DFT results

r2SCANh run on Zn8ScIn8Al7O32 (Fmm2) finished: computed bandgap energy = 3.2 eV
r²SCAN run on Sc5Ge4 (Cmce) finished: net spin moment = 0.0 μ_B/atom
r²SCAN run on (332) Sc4C3 surface (I-43d) (remark: may be polar) finished: surface energy per unit area = 2.1 J m⁻²
r2SCAN+rVV10 run on Pb23CoSn8Te32 (Cm) finished: net spin moment = 0.0 μ_B/atom
r²SCAN run on Ti3Se (Cmcm), interstitial F finished: F binding energy (one added atom) = 3.06 eV, relaxation volume Ω_rel of an interstitial fluorine atom = 4.2 Å3, change in total magnetic moment of the cell on adding one F atom = 0.00 μ_B
r2SCAN+D4 run on ZrTa2Se6 (C2/m) finished: average volume per atom = 24 Å³/atom
GGA-PBEsol run on layered perovskite SRO214 finished: surface energy weighted by Wulff facet area fractions = 0.979 J m⁻², Wulff area fraction of the main facet family = 53 %, degree of flatness of the equilibrium particle shape = 1.32, elongation of the Wulff shape = 1, sphericity (Wulff construction) = 0.88, formation energy E_f of 5 nm NPs = -2.083 eV per atom
r²SCAN run on TbPtAs (P63/mmc) (remark: 4f moments left out) finished: net spin moment = 0.0 μ_B/atom
r²SCAN run on sodium bismuth disulfide (R-3m) finished: lowest antisite pair formation energy = 0.51 eV
r2SCAN+rVV10 run on CuCrP2Se6 (C2/c) (remark: the magnetic order is undecided) finished: net spin moment = 0.0 μ_B/atom
r2SCAN+rVV10 run on CaNi3Al2 (P6/mmm), (21-31) surface, no spin finished: surface energy per unit area = 1.9 J m⁻²
r²SCAN run on Cu8Au2Si (C2/m) finished: average volume per atom = 13 Å³/atom
r²SCAN run on La2Ti3O9 (Pmmm) finished: formation energy per atom = -3.6 eV per atom
r²SCAN run on (110) Sc5Rh2In4 surface (Pbam) finished: surface energy per unit area = 1.4 J m⁻²
r²SCAN run on ScHf2N3 (P-3m1), B_i finished: change in total magnetic moment of the cell on adding one B atom = 0.00 μ_B
r²SCAN run on In2V2O7 (Fd-3m) finished: shear modulus G = 60 GPa, elastic modulus = 165 GPa
r²SCAN run on (041) LaCu4Si2 surface (Cmmm) finished: surface energy per unit area = 1.2 J m⁻²
r2SCAN+rVV10 run on Ba3Zn2In3 (Cmcm) finished: crystallographic density Dx = 5.78 g cm⁻³, E_hull (compound itself excluded from the hull) = 53 meV per atom, E_coh per atom = 2.70 eV per atom, N(EF) = 0.54 per eV per atom
r²SCAN run on gadolinium digermanate (P1), V_Ge (q = 0), in the germanium-rich limit finished: defect formation enthalpy ΔHf = 8.9 eV
r2SCAN+rVV10 run on La3AlC3 (Pmma) finished: incompressibility = 65 GPa
r²SCAN run on ordered Hf0.25Zr0.75O2 (P1) finished: formation energy per atom = -3.8 eV per atom
GGA-PBEsol run on Fe2Co3Ga (P-3m1) finished: shear modulus G = 103 GPa, elastic modulus = 266 GPa
r²SCAN run on ZnAl2GeN4 (I-42m) finished: average volume per atom = 11 Å³/atom
r²SCAN run on TiW8 (I4/mmm) finished: average volume per atom = 16 Å³/atom
r²SCAN run on CsCl-type YIn finished: lowest antisite pair formation energy = 1.63 eV
r2SCAN+rVV10 run on pyrochlore La2Hf2O7 (Fd-3m), (331) surface (remark: may be polar) finished: surface energy per unit area = 1.6 J m⁻²
r²SCAN run on HfVIr (Imma), (010) surface finished: work function = 4.3 eV
the study of doping limits (r2SCAN+rVV10, against HSE06's band edges) run on BeGeAs2 (I-42d) finished: upper limit of the Fermi level under n-type doping, measured down from the CBM = 0.13 eV, p-type Fermi level limit above Ev = -0.47 eV, higher of the two doping limits, each measured into the gap from its band edge = 0.13 eV
r²SCAN run on Co23B6 (Fm-3m) finished: incompressibility = 232 GPa
r²SCAN run on Zr2TiN (P63/mmc), (10-10) surface finished: surface energy per unit area = 1.7 J m⁻²
r²SCAN run on AcIr2Zn4 (P42/mnm) finished: computed bandgap energy = 0.0 eV
vdW-DF-cx run on Tl2ZrO3 (P21/m) finished: net spin moment = 0.0 μ_B/atom